Y<sub>2</sub>IrIn (space group No. 123) | PBEsol | elastic constant C33: 81.76 GPa | elastic constant C44: 50.92 GPa | Drude plasma energy (mean over directions): 4.297 eV | Drude plasma energy (in the basal plane): 4.734 eV | Drude plasma energy (along c): 3.251 eV | resistivity times mean free path, ρλ (mean over directions): 15.83 10⁻¹⁶ Ω m²